DFT results

Compound & Symmetry & System & Theory & Result \\
\hline
Ti3InS6 & P-3m1 & neutral S interstitial, 30-atom cell & r2SCAN+rVV10 & maximum host-atom displacement Δr$_{max}$ 2.329 Å \\
ScSbSe$_3$ & P2$_1$/m, #11 & - & PET-OMAD-S+D3(BJ) (machine-learned potential) & bulk modulus K 36 GPa \\
Pt$_{12}$GaPbAl$_2$ & I4/mmm, #139 & - & PBEsol & reflectance (589 nm) 62.65 %; refractive index at 589 nm 4.802; extinction coefficient at 589 nm 4.215; refractive index at 193 nm 1.971; extinction coefficient at 193 nm 1.809 \\
ZrSn$_3$Se$_8$ & P2/m, #10 & point defect Al$_\text{Sn}$ (site 1 of 2), 1 of 9 replaced & r2SCAN+D3(BJ) & ΔE$_{sub}$ -0.4 eV \\